Formula  Space group  Case  Theory  Remark  Result
PdPtCu3  C2/m  -  r2SCAN meta-GGA  -  palladium electric field gradient (EFG) asymmetry parameter 0.09; electric field gradient V_zz at Pt 4.61 ×10²¹ V/m²; platinum electric field gradient (EFG) asymmetry parameter 0.66
LaIrSi  P63/mmc  -  r2SCAN meta-GGA  -  electric field gradient V_zz at Ir 21.9 ×10²¹ V/m²; iridium electric field gradient (EFG) asymmetry parameter 0.00
Mn2SrGe2  I4/mmm, tetragonal  -  r2SCAN + SOC  -  orbital moment of Mn for c-axis magnetisation 0.013 μB; orbital moment per Mn atom (M ∥ a) 0.011 μB
Pt3Fe  P63/mmc, hexagonal  -  r2SCAN meta-GGA  -  electric field gradient V_zz at Pt 4.00 ×10²¹ V/m²; platinum electric field gradient (EFG) asymmetry parameter 0.56
AuAgSr4  P4/mmm, tetragonal  -  r2SCAN meta-GGA  -  electric field gradient V_zz at Au 4.12 ×10²¹ V/m²; gold electric field gradient (EFG) asymmetry parameter 0.00
Fe3Mg4Ca4H22  P-43m, cubic  hole carriers  HSE06 + SOC  The holes are so heavy that they may hop rather than move in bands, which the calculation assumes  largest ratio of power factor to scattering time at 300 K 6.8 ×10¹⁰ W/(m K² s); largest ratio of power factor to scattering time at 600 K 7.5 ×10¹⁰ W/(m K² s); largest ratio of power factor to scattering time at 900 K 8.7 ×10¹⁰ W/(m K² s)
Ni3Co3V2  Pmmm, orthorhombic  -  r2SCAN + SOC  -  orbital moment of V for c-axis magnetisation -0.007 μB
In2La6C  Fm-3m, cubic  -  r2SCAN meta-GGA  -  cell volume per atom 30.6 A^3/atom
HfTi2AuC  P4/mmm  -  r2SCAN meta-GGA  -  electric field gradient V_zz at Hf -44.6 ×10²¹ V/m²; magnitude of e²qQ/h at the Hf site 3634 MHz; highest pure quadrupole resonance frequency of hafnium 779 MHz
Bi2CaO5  Cmcm, orthorhombic  -  r2SCAN + SOC  The undoped crystal's own electrons and holes change the coefficient by 10 μV/K or more up to 10²¹ per cm³ at 300 K, up to 10²¹ at 600 K and up to 10²¹ at 900 K, and the second set's often at heavier doping and lower temperature too. Those values, of which some even have their sign reversed, hang on the overlap, and on giving electrons and holes the same relaxation time. r2SCAN can close a real gap. HSE06 gives these bands no gap  intrinsic thermopower at 300 K with a scattering rate proportional to the density of states 3 uV/K
NbInSeS  P3m1, trigonal  -  r2SCAN meta-GGA  -  C13 7.5 GPa; C33 105 GPa; C14 -0.4 GPa
LiVO5Te  P212121, orthorhombic  -  r2SCAN meta-GGA  -  rms vibrational amplitude of lithium along a single axis at T = 298 K 0.132 Å; rms vibrational amplitude of vanadium along a single axis at T = 298 K 0.081 Å; rms vibrational amplitude of tellurium along a single axis at T = 298 K 0.081 Å; rms vibrational amplitude of oxygen along a single axis at T = 298 K 0.110 Å
AuK2I  P21/m, monoclinic  197Au Mössbauer resonance  r2SCAN+rVV10  -  QS(Au) 1.92 mm/s; electric field gradient V_zz at Au 17.5 ×10²¹ V/m²; gold electric field gradient (EFG) asymmetry parameter 0.46
TiRuIrIn  F-43m  -  HSE06 + SOC  -  thermoelectric power of the undoped crystal at 300 K 99 uV/K; thermoelectric power of the undoped crystal at 600 K 65 uV/K; thermoelectric power of the undoped crystal at 900 K 65 uV/K
La6AsO12  R-3, rhombohedral  -  HSE06 hybrid DFT  -  largest magnitude of the magnetisation integrated over one O-centred atomic sphere 0.23 μB
V2Te2O9  P21/c, monoclinic  interstitial oxygen (O_{i}), growth conditions most conducive to defect formation  r2SCAN with HSE06 band edges  further charges may be stable  formation energy (charge +3, Fermi level at VBM) -0.75 eV; formation energy (charge +2, Fermi level at VBM) -0.20 eV; formation energy (charge -1, Fermi level at VBM) 5.70 eV
Ti2Fe2RuIrAl2  P-4m2  193Ir Mössbauer spectrum  r2SCAN meta-GGA  -  QS(Ir) -0.59 mm/s; electric field gradient V_zz at Ir -3.78 ×10²¹ V/m²; iridium electric field gradient (EFG) asymmetry parameter 0.29
Bi4Sb2S9  C2/c, monoclinic  -  r2SCAN+rVV10 and r2SCAN  -  hole-polaron mass m_pol 1.4 mₑ
PtRh2Co  P4/mmm, tetragonal  -  r2SCAN meta-GGA  -  electric field gradient V_zz at Pt -2.25 ×10²¹ V/m²; platinum electric field gradient (EFG) asymmetry parameter 0.00
AlMnV  I4mm, tetragonal  -  r2SCAN + SOC  -  orbital moment of Mn for c-axis magnetisation 0.012 μB; orbital moment per Mn atom (M ∥ a) 0.011 μB
TiMnTe3  R-3, rhombohedral  -  r2SCAN + SOC  -  orbital moment of Mn for c-axis magnetisation 0.032 μB; orbital moment of Ti for c-axis magnetisation -0.012 μB; orbital moment per Mn atom (M ∥ a) 0.037 μB
TaMn3Rh4  P4/mmm  -  r2SCAN + SOC  -  orbital moment of Rh for c-axis magnetisation 0.028 μB; orbital moment per Rh atom (M ∥ a) 0.030 μB
polar orthorhombic ZrO2  -  copper interstitial defect (Cu_{i})  r2SCAN with HSE06 band edges  further charges may be stable  (+3/+2) CTL below the CBM 4.61 eV
Sb3SeS3  P-1  -  HSE06 + SOC  -  Seebeck coefficient S of the undoped material at 300 K along the principal axis of lowest conductivity 19 uV/K